Mn3B4 (Immm), -2.4% biaxial strain in the (100) plane, other dimensions held
functional: r2SCAN-L
magnetic moment: 0.7 μB/atom

W5Al2CN2 (No. 166)
functional: GGA-PBEsol
density of states within about 0.2 eV of the Fermi level: 0.634 states/eV per atom

intermetallic V2Pt3 (No. 71)
functional: PET-MAD-S 1.6 (machine-learned potential)
shear modulus (Hill average): 100.8 GPa
Young's modulus (Hill average): 264.2 GPa
Poisson's ratio (Hill average): 0.310
longitudinal speed of sound in a polycrystal: 4.787 km/s
transverse speed of sound in a polycrystal: 2.512 km/s
elastic Debye temperature: 344.8 K

AgGaS2 (silver gallium sulfide) (No. 166), +2.25% [11-20]/[1-100] shear strain
functional: GGA-PBEsol
hole mass (harmonic mean over directions): 0.556 m_e
energy relative to the unstrained cell: 0.953 meV/atom
shear stress: 0.727 GPa

Nb3GaN (niobium gallium nitride) (No. 63), (001)-plane biaxial strain: -0.8%
functional: HSE06
volume: 14 Å³/atom

intermetallic Y2AuZn (No. 225)
functional: r²SCAN
volume: 23 Å³/atom

BaSrLaBiO6 (No. 8)
functional: GW (G0W0@r2SCAN)
onset of strong absorption (10 per μm): 4.681 eV
reflectance at 589 nm: 11.20 %
refractive index at 589 nm: 2.006
extinction coefficient at 589 nm: 0.000
refractive index at 193 nm: 2.085
extinction coefficient at 193 nm: 0.080

intermetallic MnGa2 (No. 123)
functional: PET-OMat-S (machine-learned potential)
volume: 16 Å³/atom

Zr3HfO8 (zirconium hafnium oxide) (No. 25)
functional: HSE06
calculated band gap: 5.8 eV

K4AuI2Cl (No. 10)
functional: r²SCAN
volume: 39 Å³/atom

SrLaPt2P2 (strontium lanthanum platinum phosphide) (No. 164)
functional: r²SCAN
lattice constant a: 4.171 Å
lattice constant c: 8.610 Å
density: 8.689 g/cm³
mean distance to the nearest neighbour: 2.679 Å
shortest distance from Sr to its first shell of neighbours: 3.269 Å
longest distance from Sr to its first shell of neighbours: 3.286 Å

intermetallic V3Nb7 (No. 12)
functional: r2SCAN+rVV10
density of states within about 0.2 eV of the Fermi level: 1.474 states/eV per atom